{"formula": "hexagonal barium zinc silicide (BaZnSi)", "sg": "P6₃/mmc", "xc": "PBEsol", "basal-plane resistivity due to electron-phonon scattering at 300 K [μΩ·cm]": 54.20, "c-axis ρe-ph at 300 K [μΩ·cm]": 149.5, "electron-phonon coupling strength λ": 0.302, "electron mean free path at 300 K [nm]": 6.525}
{"formula": "trigonal vanadium palladium silver sulfide (V₂PdAgS₄)", "sg": "P-3m1", "xc": "PBEsol", "remark": "doubtful", "basal-plane resistivity due to electron-phonon scattering at 300 K [μΩ·cm]": 50.98, "c-axis ρe-ph at 300 K [μΩ·cm]": 553.0, "electron-phonon coupling strength λ": 0.238, "electron mean free path at 300 K [nm]": 4.808}